Computed values

vdW-DF2 predicts that Pd substituting for Cu in BaNiCu2 (R-3m) (1 in 16) has an electronic DOS in a window of about ±0.4 eV centered on the Fermi energy of 0.623 states/eV per atom. hybrid DFT (HSE06) predicts that a neutral vacancy on the As sublattice (site 1 of 2) in GaAl2N2As (No. 156) (48-atom supercell) has an electronic DOS in a window of about ±0.4 eV centered on the Fermi energy of 0.111 states/eV per atom. HSE12s gives CaZn3Ge2 (No. 12) an electronic DOS in a window of about ±0.4 eV centered on the Fermi energy of 0.177 states/eV per atom. WC gives TiNbSi4 (C2/m) an electronic DOS in a window of about ±0.4 eV centered on the Fermi energy of 0.421 states/eV per atom. DFT (r2SCAN) gives a neutral Cu-on-Rh antisite in RhCu7 (No. 225) (32-atom supercell) an electronic DOS in a window of about ±0.4 eV centered on the Fermi energy of 0.373 states/eV per atom. WC gives K substituting for Sr in SrPd4In (F-43m) (12.5% K) an electronic DOS in a window of about ±0.4 eV centered on the Fermi energy of 0.462 states/eV per atom. DFT (r2SCAN) gives Ti15PtC10 (No. 160) an electronic DOS in a window of about ±0.4 eV centered on the Fermi energy of 0.521 states/eV per atom. DFT (r2SCAN) predicts that Co4IrAl5 (No. 12) has an electronic DOS in a window of about ±0.4 eV centered on the Fermi energy of 0.441 states/eV per atom. DFT (PBEsol) predicts that substitutional Na on the Sn site in hexagonal PtSn (1 out of 16) has an electronic DOS in a window of about ±0.4 eV centered on the Fermi energy of 0.354 states/eV per atom. DFT (r2SCAN) predicts that Nb5CoRu5Pt (No. 44) has an electronic DOS in a window of about ±0.4 eV centered on the Fermi energy of 0.857 states/eV per atom. hybrid DFT (HSE06) predicts that Ca3Ni6Cu2Al (No. 12) has an electronic DOS in a window of about ±0.4 eV centered on the Fermi energy of 0.348 states/eV per atom. r2SCAN+SOC predicts that Li substituting for Ca (6-fold site) in Ca5Ir3O12 (P-62m) (1 in 10) has an electronic DOS in a window of about ±0.4 eV centered on the Fermi energy of 0.427 states/eV per atom. DFT (PBEsol) gives a neutral vacancy on the Y sublattice in YZnRhGe2 (No. 119) (25-atom supercell) an electronic DOS in a window of about ±0.4 eV centered on the Fermi energy of 0.513 states/eV per atom. DFT (PBEsol) predicts that substitutional Pb on the Nb site in NbRh (No. 123) (1 out of 16) has an electronic DOS in a window of about ±0.4 eV centered on the Fermi energy of 0.800 states/eV per atom. optB86b-vdW predicts that antiperovskite Mn4N (No. 221) has an electronic DOS in a window of about ±0.4 eV centered on the Fermi energy of 1.301 states/eV per atom, a spin polarisation near the Fermi level of 14.95 % and a maximum atom-resolved spin moment of 3.635 μ_B. Experiment gives it an ordered moment of 0.9 μB (for Mn, face-centre site). r2SCAN+rVV10 gives substitutional Zn on the Cu site in LaCu2Sb2S2O4 (No. 69) (1 out of 6) an electronic DOS in a window of about ±0.4 eV centered on the Fermi energy of 0.285 states/eV per atom. DFT (PBEsol) predicts that Au substituting for Ni in TiCoNiCu (Pmmm) (1 in 8) has an electronic DOS in a window of about ±0.4 eV centered on the Fermi energy of 0.628 states/eV per atom. r2SCAN+rVV10 predicts that substitutional Al on the O site (site 3 of 9) in Ba2Ru7O18 (No. 2) (1 out of 18) has an electronic DOS in a window of about ±0.4 eV centered on the Fermi energy of 0.518 states/eV per atom. DFT (PBEsol) gives a neutral B interstitial in Zr6N2O (Pnnm) (36-atom cell) an electronic DOS in a window of about ±0.4 eV centered on the Fermi energy of 0.625 states/eV per atom. hybrid DFT (HSE06) predicts that As substituting for Ge in GaGeSb (P-3m1) (1 in 8) has an electronic DOS in a window of about ±0.4 eV centered on the Fermi energy of 0.108 states/eV per atom. OFR2 predicts that PdSn6Bi2 (P31m) has an electronic DOS in a window of about ±0.4 eV centered on the Fermi energy of 0.451 states/eV per atom. DFT (r2SCAN) gives a neutral Pt-on-Cu antisite (next to 3 Au, 3 Cu and 6 Pt) in Pt3Au2Cu4 (No. 12) (36-atom supercell) an electronic DOS in a window of about ±0.4 eV centered on the Fermi energy of 0.464 states/eV per atom. optB88-vdW gives substitutional Sb on the Nb site in cubic Laves phase NbCr2 (1 out of 8) an electronic DOS in a window of about ±0.4 eV centered on the Fermi energy of 1.071 states/eV per atom. BLYP predicts that Y2Pd6Sb3 (P31m) has an electronic DOS in a window of about ±0.4 eV centered on the Fermi energy of 0.458 states/eV per atom. r2SCAN+SOC gives Ge substituting for C (next to 3 Nb and 3 V) in TaNb4VC3 (P3m1) (1 in 12) an electronic DOS in a window of about ±0.4 eV centered on the Fermi energy of 0.524 states/eV per atom. DFT (PBEsol) gives substitutional Ca on the Au site in Nb3Au2 (No. 139) (1 out of 10) an electronic DOS in a window of about ±0.4 eV centered on the Fermi energy of 0.663 states/eV per atom. MS-PBEl predicts that CaRuO3 (Pnma) has an electronic DOS in a window of about ±0.4 eV centered on the Fermi energy of 0.781 states/eV per atom. hybrid DFT (HSE06) predicts that W2PtAl3 (No. 166) has an electronic DOS in a window of about ±0.4 eV centered on the Fermi energy of 0.301 states/eV per atom, a G_Hill of 134.5 GPa, a Young's modulus (Voigt–Reuss–Hill average) of 333.5 GPa, a single-crystal elastic constant C11 of 371.9 GPa, a single-crystal elastic constant C12 of 116.6 GPa and a single-crystal elastic constant C13 of 114.0 GPa. DFT (PBEsol) gives a neutral vacancy on the Si sublattice (next to 6 Ti and 3 Zr) in ZrTiSi (No. 157) (27-atom supercell) an electronic DOS in a window of about ±0.4 eV centered on the Fermi energy of 0.947 states/eV per atom. r2SCAN+SOC gives substitutional Sb on the As site in LiRaAgAs2 (No. 119) (1 out of 10) an electronic DOS in a window of about ±0.4 eV centered on the Fermi energy of 0.179 states/eV per atom. DFT (r2SCAN) gives BaSr2In (No. 99) an electronic DOS in a window of about ±0.4 eV centered on the Fermi energy of 0.917 states/eV per atom. r2SCAN+rVV10 predicts that Mo2CuAl9 (No. 149) has an electronic DOS in a window of about ±0.4 eV centered on the Fermi energy of 0.455 states/eV per atom.